Computed values

bare Ni(100) following sulfur adsorption, 16.7 × 10¹⁴ cm⁻² S added, reaction S(g) → S(surface), surface unit cell of 0.96 nm²
functional: rev-vdW-DF2//r²SCAN+rVV10
remark: r2SCAN+rVV10 missed its lab check; a rebuilt layer, which a real surface needn't reach; its electronic state is in doubt
mean ΔE<sub>rxn</sub> from zero up to this coverage: -4.72 eV

initially unpassivated, dimerized silicon (100) in the buckled p(2×2) structure, after adsorbing 1.7 hydrogen atoms per nm², reaction H(g) → H(surface), surface unit cell of 1.18 nm²
functional: rev-vdW-DF2//r²SCAN+rVV10
remark: r2SCAN+rVV10 missed its lab check on metals
mean ΔE<sub>rxn</sub> from zero up to this coverage: -3.34 eV

initially bare amorphous InGaZnO<sub>4</sub> surface after substitution of 2 F for each of 1.7 O atoms per nm², reaction O(surface) + 2 HF(g) → 2 F(surface) + H2O(g), surface unit cell of 1.16 nm²
functional: r²SCAN+rVV10
remark: not checked against measurements; one patch of a glass that a learned potential made
mean ΔE<sub>rxn</sub> from zero up to this coverage: -2.13 eV
average ΔE of reaction over the coverage range from 0.9 per nm² to the present coverage: -2.06 eV

initially clean RuO<sub>2</sub>(110) with 3.4 nm⁻² of O replaced, each by 2 Cl, reaction O(surface) + Cl2(g) → 2 Cl(surface) + 1/2 O2(g), surface unit cell of 1.18 nm²
functional: rev-vdW-DF2//r²SCAN+rVV10
remark: not checked against measurements; its electronic state is in doubt
mean ΔE<sub>rxn</sub> from zero up to this coverage: -1.41 eV

(10-10) face of wurtzite-phase ZnO, initially adsorbate-free, following hydrogen uptake of 4.5 atoms/nm², reaction H(g) → H(surface), surface unit cell of 1.34 nm²
functional: HSE06//r²SCAN+rVV10
remark: not checked against measurements
mean ΔE<sub>rxn</sub> from zero up to this coverage: -2.43 eV

bare Al(111) following oxygen adsorption, 3.6 × 10¹⁴ cm⁻² O added, reaction 1/2 O2(g) → O(surface), surface unit cell of 0.83 nm²
functional: rev-vdW-DF2//r²SCAN+rVV10
remark: r2SCAN+rVV10 missed its lab check
mean ΔE<sub>rxn</sub> from zero up to this coverage: -4.59 eV
average ΔE of reaction over the coverage range from 1.2 per nm² to the present coverage: -4.69 eV

bare Pd(110) following chlorine adsorption, 1.2 × 10¹⁴ cm⁻² Cl added, reaction Cl(g) → Cl(surface), surface unit cell of 0.86 nm²
functional: r²SCAN+rVV10
remark: this method missed its lab check; its electronic state is in doubt; r2SCAN+rVV10's magnetism here may be an artefact
mean ΔE<sub>rxn</sub> from zero up to this coverage: -3.52 eV

reconstructed clean β-Si<sub>3</sub>N<sub>4</sub>(0001) surface after replacement of 1.3 N atoms per nm² with 3 Cl each, reaction N(surface) + 3 HCl(g) → 3 Cl(surface) + NH3(g), surface unit cell of 1.50 nm²
functional: r²SCAN+rVV10
remark: not checked against measurements; a rebuilt layer, which a real surface needn't reach; its edge-sharing tetrahedra may be unusually reactive
mean ΔE<sub>rxn</sub> from zero up to this coverage: -7.40 eV
average ΔE of reaction over the coverage range from 0.7 per nm² to the present coverage: -8.16 eV

rearranged variant of OH/a-SiO<sub>2</sub> after 4.1 F-for-OH substitutions per nm², reaction OH(surface) + 1/2 F2(g) → F(surface) + 1/2 O2(g) + 1/2 H2(g), surface unit cell of 1.45 nm²
functional: RPBE//r²SCAN+rVV10
remark: not checked against measurements; a rebuilt layer, which a real surface needn't reach; one patch of a glass that a learned potential made
mean ΔE<sub>rxn</sub> from zero up to this coverage: -0.68 eV

initially bare Ge(100), with buckled dimers (p(2×2)), after adsorbing 6.3 F per nm², reaction F(g) → F(surface), 1.28 nm² cell
functional: r²SCAN+rVV10
remark: this method missed its lab check on metals
mean ΔE<sub>rxn</sub> from zero up to this coverage: -4.61 eV

initially bare diamond(100), with symmetric dimers (2×1), after adsorbing 4.0 O per nm², reaction O(g) → O(surface), 1.01 nm² cell
functional: RPBE//r²SCAN+rVV10
remark: r2SCAN+rVV10 missed its lab check on metals; a rebuilt layer, which a real surface needn't reach; its electronic state is in doubt; r2SCAN+rVV10's magnetism here may be an artefact
mean ΔE<sub>rxn</sub> from zero up to this coverage: -5.45 eV

initially bare CoSi2(111), ending in a Si-Co-Si trilayer, after adsorbing 3.6 F per nm², reaction HF(g) → F(surface) + 1/2 H2(g), surface unit cell of 1.10 nm²
functional: rev-vdW-DF2//r²SCAN+rVV10
remark: not checked against measurements
mean ΔE<sub>rxn</sub> from zero up to this coverage: -1.11 eV